[PBE0-D3(BJ)//ωB97X-D3(BJ)] homogeneous gas-phase protolytic reaction between SiH2Cl2 and PH3 producing PH2SiHCl2 and H2: reaction enthalpy at 298 K = -17.0 kJ/mol